First-principles data

Crystal  System  Method  Result
Al(N(CH3)2)(Me-amd) adsorbed on Al/Rh-terminated RhAl(110)  Me-amd: N,N'-dimethylacetamidinate  rev-vdW-DF2  C-C bond length within the adsorbate 1.49 Å
W(C₂H₅)F₂ adsorbate on W(110)  -  rev-vdW-DF2  C-C bond length within the adsorbate 1.53 Å; longest W-F bond length within the adsorbate 2.12 Å
Ti(C₂H₅)(CH₃)Cl₂ on Al-terminated γ-TiAl(110)  -  rev-vdW-DF2  C-C bond length within the adsorbate 1.54 Å; longest Ti-Cl bond length within the adsorbate 2.48 Å
RuO(Me-amd)/Ru(0001)  Me-amd: N,N'-dimethylacetamidinate  rev-vdW-DF2  C-C bond length within the adsorbate 1.51 Å; Ru-O bond length within the adsorbate 1.86 Å